Simulation summary

Compound	Space group	Theory	Reflectance at 450 nm [%]	Reflectance at 550 nm [%]	Reflectance at 633 nm [%]	Reflectance at 650 nm [%]
ZrScS	P4/nmm, tetragonal	r²SCAN	40	41	41	41
GaPt3Pd2	C2/m, monoclinic	r²SCAN	60	66	69	70
BiPd2LaAs	P4/nmm, tetragonal	r²SCAN	46	49	46	45
AgSr3N	Pm-3m, cubic	r2SCAN+rVV10	27	21	18	17
SnBiTe2	Cmcm, orthorhombic	r2SCAN+rVV10	70	72	66	65
Pd6FeSc	P4/mmm, tetragonal	r²SCAN	64	57	51	51
Ta2YN4	Cmcm, orthorhombic	r²SCAN	27	29	27	27
Cu2Ni3Y	P6/mmm, hexagonal	r²SCAN	54	60	66	66
Y2NiCu4Ga3	P-4m2	r²SCAN	46	64	70	70
CoMn3W2	R-3m, rhombohedral	r²SCAN	57	59	60	60
IrPrGe	Pnma, orthorhombic	r²SCAN	47	45	44	45
MoTiSb4	Cm, monoclinic	r²SCAN	52	51	51	52
RhV6As	Pm-3, cubic	r²SCAN	62	67	69	71
Pd3Sr2Si5	Ibam, orthorhombic	r²SCAN	41	49	55	56
NiLaCaO4	I4mm, tetragonal	r2SCAN+U	11	10	12	13
Ga2In6Ag	C2/m, monoclinic	r²SCAN	85	86	86	86
Bi5Ti3K	P6/mmm, hexagonal	r2SCAN+rVV10	41	44	34	35
SrRuPdAs2	I-4m2	r²SCAN	35	42	45	46
Hf2ZnIn	I4/mmm	r²SCAN	44	46	50	50
SrPd4P2	Cmmm	r²SCAN	44	50	52	53
AuCuMgLa	F-43m, cubic	r²SCAN	46	57	62	63
Mo6NbTa5	Immm, orthorhombic	r²SCAN	50	50	54	56
La6Ge3N2	I4/mmm, tetragonal	r²SCAN	40	38	41	41
Sn3Ir2La4Ge2	C2/m, monoclinic	r²SCAN	45	47	49	49
Y2Ni2Sn	Immm	r²SCAN	47	54	53	53
Sc4Mg5Ag2	P2/m	r²SCAN	55	60	62	63
Ba3LaSb2O9	P-3m1	r²SCAN	11	11	13	12
Ir2Ta2La	I4/mmm, tetragonal	r²SCAN	47	50	50	50
Y2PdAg	Fm-3m	r²SCAN	27	46	49	50
Nb2TiSi6	C222, orthorhombic	r²SCAN	50	51	47	46
CaY2AgAu2Al3	Amm2	r²SCAN	50	56	55	58
Ta3C2As	P63/mmc	r²SCAN	60	62	65	65